We ran DFT (r2SCAN) on SrMg5Sn2 (space group Immm) and found that its reflectance at 450 nm is 65 %, its reflectance at 550 nm is 59 %, its reflectance at 633 nm is 59 % and its reflectance at 650 nm is 60 %.

We ran DFT (r2SCAN) on dhcp Pd and found that its reflectance at 450 nm is 65 %, its reflectance at 550 nm is 70 %, its reflectance at 633 nm is 70 % and its reflectance at 650 nm is 71 %.